Calculated properties

Ga5InNP4As (space group R3)
functional: PET-OMAD-S (machine-learned potential)
polycrystalline shear wave velocity: 3.047 km/s
Debye characteristic temperature from elastic data: 374.6 K